Calculated properties

1. cubic In₂O₃, Ag atom occupying an In lattice site (Ag_{In}), charge +1, spin 1/2, on the In site with 6 O at a mean 2.18 Å, about Ci symmetry, nucleus: In with 6 O at 2.12 to 2.26 Å, 3.37 Å from the atom with the most spin, mean of 2 alike: HSE06 (remark: the isotropic part lacks core polarization) Fermi contact hyperfine parameter a of ¹¹⁵In -52.0 MHz, b(¹¹⁵In) (A∥ = a + 2b) 0.73 MHz